## monoclinic HfO2 (No. 14), substitutional Lu on the Hf site next to substitutional Nb on the Hf site (Lu_Hf–Nb_Hf), charge -1, spin 1/2, about C1 symmetry, nucleus: Hf with 7 O at 2.04 to 2.24 Å, 3.41 Å from the atom with the most spin
r²SCAN on HSE06 geometries results
∫(ρ↑ − ρ↓) dV over the atom's Voronoi cell: 0.007 electrons

## 3C-CSi, substitutional Zn on the Si site (Zn_Si), 3C polytype, charge -1, spin 1/2, about C3v symmetry, nucleus: Si with 4 C at 1.88 to 1.89 Å, 3.43 Å from the atom with the most spin, mean of 3 alike
DD-PBE0 on HSE06 geometries results
∫(ρ↑ − ρ↓) dV over the atom's Voronoi cell: -0.001 electrons